Simulation summary

| compound | theory | remark | result |
|---|---|---|---|
| interface of GaAs0.1875P0.8125 with AlP grown on AlP(001) | HSE06+SOC | - | band offset CBM(second layer) − CBM(first layer) -0.598 eV; band offset VBM(first layer) − VBM(second layer) 0.749 eV; theoretical band gap of the first layer 2.100 eV; theoretical band gap of the second layer 2.250 eV |
| tetragonal AlGaAs2 (100) [zincblende (110)] with a chalcopyrite AgGaTe2 (101) overlayer | r²SCAN+rVV10 | - | ideal work of separation 0.67 J m⁻²; minimum interfacial distance 2.46 Å; interface dipole potential 0.05 eV |
| tetragonal LaOF (101) with a CsCl-type LiTl (111) overlayer | r²SCAN+rVV10 | this method failed a lab check: work of separation | ideal work of separation 0.78 J m⁻² |
| orthorhombic ScAlN2 (010) [wurtzite (10-10)] with an orthorhombic MoP2 (111) overlayer | r²SCAN+rVV10 | - | minimum interfacial distance 1.80 Å; interface dipole potential 3.24 eV |